Crystal  Case  Method  Result
corundum (alumina)  Co interstitial, charge +1, spin 1, about S6 symmetry  hybrid DFT (HSE06)  total spin-up minus spin-down population of the Al atoms -0.03 electrons; total spin-up minus spin-down population of the Co atoms 1.84 electrons; total spin-up minus spin-down population of the O atoms 0.18 electrons
2H-aluminum nitride  complex of a H interstitial and substitutional Zr on the Al site, charge -1, spin 1/2, about Cs symmetry  PBEsol on HSE06 geometries  total spin-up minus spin-down population of the Al atoms 0.24 electrons; total spin-up minus spin-down population of the H atoms 0.06 electrons; total spin-up minus spin-down population of the N atoms 0.27 electrons; total spin-up minus spin-down population of the Zr atoms 0.43 electrons